rock-salt KCl [Fm-3m]
functional: DFT-r2SCAN
unit-cell edge length a: 6.290 Å
experimental value: a = 6.285 Å (sylvine)

intermetallic LaNi$_{2}$Al$_{5}$ [Immm]
functional: HSE12s+SOC
D(E) averaged from about 0.2 eV below to about 0.2 eV above E$_{F}$: 0.280 states/eV per atom